First-principles data

| Formula | Symmetry | Functional | Remark | Formation energy [eV/atom] | experimental value |
|---|---|---|---|---|---|
| Ta2CN | I4_1/amd, no. 141 | PBEsol | - | -0.9 | - |
| HfIrGa5 | P4/mmm, no. 123 | HSE06 | - | -0.5 | - |
| AlGa2NAs2 | Imm2, no. 44 | PBEsol | - | -0.3 | - |
| Zn3InGaSe6 | R3, no. 146 | SevenNet-0 (machine-learned potential) | - | -0.6 | - |
| Cd2In2O5 | R3m, no. 160 | PBEsol | - | -1.3 | - |
| PtHg4Cu3 | Pmmm | HSE06 | - | 0.0 | - |
| Y4CPb2 | I4/mmm | HSE06 | doubtful: it includes the strain energy of another functional's geometry | -0.8 | - |
| tantalum carbide | Cmcm, no. 63 | RPA@r2SCAN | - | -0.3 | TaC (Fm-3m): formation enthalpy -144.1 kJ/mol, or -0.7467 eV/atom (298 K) |
| Sc2In3YP6 | P3m1, no. 156 | MACE-MPA-0 (machine-learned potential) | - | -0.7 | - |
| CsRbK4Br6 | C2/m | BEEF-vdW | doubtful: it includes the strain energy of another functional's geometry | -2.0 | - |
| Ca2ZnIn2 | C2/m, no. 12 | r2SCAN+SOC | - | -0.5 | - |
| Zr2C3 | Cmcm, no. 63 | PBEsol | - | -0.1 | - |
| Li7SbO6 | R3, no. 146 | PBEsol | - | -1.9 | - |
| NbMo2SiN2 | P4mm, no. 99 | RPA@r2SCAN | - | -0.1 | - |
| In6N2P3Sb | Pm | HSE06 | doubtful: it includes the strain energy of another functional's geometry | 0.0 | - |
| VRuCoAg | Pmmm, no. 47 | AM05 | - | 0.2 | - |
| Mg3Zn2Te5 | Cm, no. 8 | r2SCAN | doubtful: it includes the strain energy of another functional's geometry | -0.8 | - |
| MnRuPt2Ni2 | P2/m, no. 10 | PBEsol | - | -0.1 | - |
| Ta2Nb2AsP7 | P1, no. 1 | r2SCAN | - | -0.7 | - |
| Fe2Co3PtNi2 | Pmm2, no. 25 | PBEsol | - | -0.1 | - |
| Hf3TiFe8 | R3m, no. 160 | PET-OMat-S (machine-learned potential) | - | -0.3 | - |
| Pt3TeSSe4 | P3m1, no. 156 | vdW-DF-C09 | doubtful: it includes the strain energy of another functional's geometry | -0.3 | - |
| BaSnHf2O6 | Pmm2, no. 25 | SevenNet-l3i5 (machine-learned potential) | - | -2.9 | - |
| Cd4ZnS4Se | R3m, no. 160 | r2SCAN+rVV10 | doubtful: it includes the strain energy of another functional's geometry | -0.8 | - |
| RaPtCl6 | R-3m, no. 166 | r2SCAN | - | -1.5 | - |
| Y5Sn3N8 | R-3m, no. 166 | HSE06 | - | -0.7 | - |
| Ag2CuAsO4 | P1, no. 1 | MACE-MPA-0 (machine-learned potential) | - | -0.8 | - |
| WPt6Zn | P4/mmm, no. 123 | LDA | doubtful: it includes the strain energy of another functional's geometry | -0.3 | - |
| Cr3W6Ta2 | C2/m, no. 12 | r2SCAN | - | 0.1 | - |
| Ba2ZnMoO6 | Fm-3m, no. 225 | r2SCAN+rVV10 | - | -2.7 | - |
| MgCo2Pb | P4/mmm, no. 123 | mBEEF | - | 0.3 | - |
| VCrC | P-31m, no. 162 | mBEEF | doubtful: it includes the strain energy of another functional's geometry | -0.2 | - |